| Formula | Case | Method | Remark | Result |
|---|---|---|---|---|
| monoclinic (P21/c) HfO2 with Al on 6.25% of the cation sites and compensating vacancies on 1.56% of the O sites, with the dopants filling adjacent cation planes in turn, normal to the polar phase's c axis | stress-free, Hf30Al2O63 cell | r2SCAN+rVV10 | - | ε$_r$^S (static, mean) 17.6; lowest principal clamped static permittivity ε^S 14.9; intermediate principal component of the static permittivity tensor (clamped) 18.3; largest eigenvalue of the static dielectric tensor at fixed strain 19.6 |
| m-ZrO$_2$ ($\bar{1}$11) slab in vacuum (P21/c, 10 cation layers) | no adsorbates | r2SCAN+rVV10 | this method missed its lab check | interlayer relaxation between cation layers 1 and 2 relative to the bulk (numbered from the surface, averaged over both faces) 0.5 %; interlayer relaxation between cation layers 2 and 3 relative to the bulk (numbered from the surface, averaged over both faces) 0.1 %; interlayer relaxation between cation layers 3 and 4 relative to the bulk (numbered from the surface, averaged over both faces) 0.2 %; interlayer relaxation between cation layers 4 and 5 relative to the bulk (numbered from the surface, averaged over both faces) 0.1 %; interlayer relaxation between cation layers 5 and 6 relative to the bulk (numbered from the surface, averaged over both faces) 0.1 % |